Computed values

Task: estimate the DFT-r2SCAN result for a neutral C interstitial in AuAl (space group P4/nmm) (32-atom cell).
Answer: density of states within about 0.4 eV of the Fermi level 0.216 states/eV per atom

Q: What does r2SCAN+D3(BJ) give for the Ge$_\text{Se}^{0}$ defect (site 1 of 7) in ordered Sn$_{0.5}$Ge$_{0.5}$S$_{0.25}$Se$_{1.75}$ (space group P3m1) (36-atom cell, chemical potentials of the pure elements) (remark: doubtful: a label or description may not fit the structure that was computed)?
A: The formation energy is 0.95 eV.

Q: What does DFT-r2SCAN give for Ti$_2$MnIr$_2$CuGa$_2$ (space group P-4m2)?
A: The lattice constant a is 4.228 Å and the lattice constant c is 6.096 Å.

Task: estimate the DFT (LDA) result for the (100) surface plane of CsCuSe (space group Cmcm) (thickness t = 8.2 Å) (remark: doubtful: the gap is so narrow that the bands may be crossed or inverted).
Answer: calculated smallest direct gap 0.104 eV

Task: estimate the DFT-HSE06 result for the C$_\text{As}$ defect (site 1 of 2) in ordered NbAs$_{0.25}$P$_{0.75}$ (space group Cm) (1-in-4 replacement) (remark: doubtful: the average over energy may be far from the value at the Fermi level itself, and can even change the other way).
Answer: density of states within about 0.4 eV of the Fermi level 0.209 states/eV per atom

Q: What does BLYP give for the (110) surface plane of Nb$_5$S$_2$ (space group I4/mmm) (thickness t = 9.5 Å)?
A: The work function is 3.53 eV.

Task: estimate the MS0 result for a neutral In-on-Ta antisite in BaInTaO5 (space group C2/c) (32-atom cell, from the pure elements) (remark: doubtful: it includes the strain energy of another functional's geometry).
Answer: formation energy 8.69 eV

Task: estimate the DFT-HSE06 result for the (101) surface plane of Sc$_3$Au$_2$Cu (space group P4/mmm) (thickness t = 9.4 Å).
Answer: density of states within about 0.2 eV of the Fermi level 0.589 states/eV per atom

Task: estimate the MACE-MPA-0 (machine-learned potential) result for SrS$_6$ (space group C2/c).
Answer: shear modulus (Hill average) 5.29 GPa, Young's modulus (Hill average) 13.94 GPa, highest zone-centre vibration of the computed cell 417.9 cm⁻¹, Poisson's ratio (Hill average) 0.318, longitudinal speed of sound in a polycrystal 2.873 km/s and transverse speed of sound in a polycrystal 1.485 km/s

Q: What does DFT-HSE06 give for the (11-20) surface of Mg2HgZnS4 (space group P3m1) (9.9 Å film)?
A: The electron affinity is 3.67 eV.

Task: estimate the DFT-r2SCAN result for the Mg$_\text{Sc}$ defect in ScBiRu$_2$O$_6$ (space group R3) (1-in-4 replacement).
Answer: lattice constant a 5.443 Å, lattice constant c 13.70 Å, mean distance from the doped site to its 6 nearest neighbours 2.155 Å and change in volume per atom -0.794 %

Q: What does DFT-PBEsol give for Ga$_2$GeBi (space group I-42d)?
A: The elastic constant C33 is 54.00 GPa, the elastic constant C44 is 12.14 GPa and the Poisson's ratio (Hill average) is 0.434.

Q: What does DFT-r2SCAN give for the (0001) surface plane of RhPd$_3$As$_8$ (space group R-3) (thickness t = 6.9 Å)?
A: The calculated band gap is 0.00 eV.

Q: What does DFT-r2SCAN give for the (001) surface of CdAs2 (space group P41212) (15.4 Å film)?
A: The ionization potential is 4.78 eV.

Q: What does DFT-HSE06 give for Ni$_{12}$ZnSb$_3$ (space group P4/mmm)?
A: The formation energy is -0.14 eV/atom.

Q: What does DFT-PBEsol give for a neutral Cl vacancy in cubic CsCdCl3 (space group Pm-3m) (35-atom cell, from the pure elements)?
A: The formation energy is 2.45 eV.